Calculated properties

* hydroxylated rutile SnO$_{2}$(110) with 4.7 terminal OH and 4.7 bridging OH per nm², reaction OH* + NH3 → NH2* + H2O (surface group's replacement), periodic surface cell, 1.29 nm²: r²SCAN+rVV10 (remark: sensitive to the slab's thickness) QTAIM (Bader) charge of the reacting Sn atom at the transition state 2.55 e, QTAIM (Bader) charge of the reacting O atom at the transition state -1.29 e, QTAIM (Bader) charge of the reacting N atom at the transition state -1.27 e, QTAIM (Bader) charge of the reacting H atom at the transition state 0.61 e